Computed values

Formula  Symmetry  System  Functional  Remark  Substitution energy [eV]
B3 AlAs  -  Ni at the Al position (Ni_Al), site fraction 1/16  DFT-LDA  doubtful: it includes the strain energy of another functional's geometry  2.51
fluorite-type PtSn2  -  Zn at the Pt position (Zn_Pt), site fraction 1/8  HSE06 hybrid DFT  doubtful: it includes the strain energy of another functional's geometry  2.27
AlB2-type VB2  -  Al at the B position (Al_B), site fraction 1/16  MACE-MPA-0 (machine-learned potential)  -  3.58
tetragonal Pt9CuSn2  P4/mmm, No. 123  Zn at the Pt position (Zn_Pt) (site 4 of 4), site fraction 1/18  HSE06 hybrid DFT  -  -1.16
trigonal ordered SnS1.6Se0.4  P-3m1, No. 164  Bi at the Sn position (Bi_Sn) (site 1 of 3), site fraction 1/15  vdW-DF-cx  doubtful: it includes the strain energy of another functional's geometry  1.17
Sc3In2GaN6  P-3m1  P substituting for N (next to 3 Ga and 3 In), 1 in 18  r2SCAN+D3(BJ)  -  1.25
tetragonal Tl5Te2Br  I4/mcm, No. 140  Cl at the Br position (Cl_Br), site fraction 1/4  r2SCAN meta-GGA  -  -0.11
Sb2SSeTe  -  Sn at the Sb position (Sn_Sb) (site 4 of 6) in a sheet, site fraction 1/18  r2SCAN meta-GGA  doubtful: the cells may differ in a second way, such as a distortion that only some of them made, so their differences needn't come from the stated change  -0.30
trigonal In5GaP5As  P3m1, No. 156  Ge at the P position (Ge_P) (site 4 of 5), site fraction 1/20  DFT-LDA  doubtful: it includes the strain energy of another functional's geometry  1.23
trigonal ordered WS0.5Se1.5  P3m1, No. 156  Cr at the W position (Cr_W) (site 4 of 4), site fraction 1/12  rVV10  -  0.29
tetragonal CaLa5S8  I-4, No. 82  Zr at the La position (Zr_La) (site 1 of 2), site fraction 1/10  HSE06 hybrid DFT  -  2.18
wurtz-stannite Ag2CdSiS4  -  Ga at the Si position (Ga_Si), site fraction 1/4  PBEsol+D3  doubtful: it includes the strain energy of another functional's geometry  0.77
tetragonal CuBS2  I-42d, No. 122  Pb at the Cu position (Pb_Cu), site fraction 1/8  MACE-MPA-0 (machine-learned potential)  -  2.33
SrCuGe  P4/nmm  Au substituting for Cu, 1 in 8  r2SCAN meta-GGA  -  -0.33
D022 VAl3  -  Mg at the Al position (Mg_Al) (site 1 of 2), site fraction 1/27  PET-MAD-S 1.6 (machine-learned potential)  -  0.94
cubic Ge3P4  P-43m, No. 215  B at the Ge position (B_Ge), site fraction 1/24  PET-MAD-S 1.6 (machine-learned potential)  -  0.34
triclinic Ca3Au8Si3  P-1, No. 2  Pd at the Au position (Pd_Au) (site 4 of 4), site fraction 1/16  SevenNet-l3i5 (machine-learned potential)  -  -0.62
Nb2Mo2C3  C2/m  Hf substituting for Nb, 1 in 8  PET-MAD-S 1.6 (machine-learned potential)  -  -0.82
tetragonal In2Al5Sb7  I-4m2, No. 119  Sn at the Al position (Sn_Al) (site 3 of 3), site fraction 1/10  r2SCAN+D3(BJ)-ATM+SOC  doubtful: it includes the strain energy of another functional's geometry  1.26
Mo2GaC MAX phase  P63/mmc  S substituting for C, 1 in 8  r2SCAN+D3(BJ)-ATM  -  0.98
tetragonal Ru2AlSi  P4/mmm, No. 123  Pt at the Ru position (Pt_Ru), site fraction 1/16  HSE06 hybrid DFT  doubtful  -0.86
MgB7  Imma  Ba substituting for Mg (12-fold site), 1 in 4  HSE06 hybrid DFT  doubtful: it includes the strain energy of another functional's geometry  7.83
Sn3Ge4Si5  Pm  B substituting for Si (site 3 of 5), 1 in 10  r2SCAN meta-GGA  -  1.14
W3MoS2Te6  Pmm2  Nb substituting for W (site 3 of 3), 1 in 6  HSE06 hybrid DFT  doubtful: it includes the strain energy of another functional's geometry  -1.08
BaGe7P12  R-3  Sn substituting for Ge (6-fold site), 1 in 14  MACE-MPA-0 (machine-learned potential)  -  -0.24
W2TiSi2C5  R3m  In substituting for Si (site 2 of 2), 1 in 8  r2SCAN meta-GGA  -  2.07
trigonal HfTa5C6  P-3m1, No. 164  Zr at the Hf position (Zr_Hf), site fraction 1/4  r2SCAN meta-GGA  -  0.15
tetragonal ordered InP0.25As0.5Sb0.25  I-4, No. 82  C at the As position (C_As) (site 2 of 2), site fraction 1/8  PET-OMAD-S (machine-learned potential)  -  3.22
ZrNiCuAl  P-3m1  Hg substituting for Al (next to 6 Ni), 1 in 8  PET-OMAD-S (machine-learned potential)  -  1.30
tetragonal Hf2Ge  I4/mcm, No. 140  Au at the Hf position (Au_Hf), site fraction 1/16  r2SCAN+SOC  doubtful: it includes the strain energy of another functional's geometry  2.10
tetragonal SrCuCrAs2  I-4m2, No. 119  Ca at the Sr position (Ca_Sr), site fraction 1/5  r2SCAN meta-GGA  -  0.40
tetragonal Ti2NbMn3  P4/mmm, No. 123  Ta at the Ti position (Ta_Ti), site fraction 1/8  MACE-MPA-0 (machine-learned potential)  -  -0.13